DFT results

Task: estimate the PET-OMAD-S+D3(BJ) (machine-learned potential) result for CdI2-type SiS₂ (P3̄m1).
Answer: energy difference ΔE with respect to the Ibam phase -58.42 meV atom⁻¹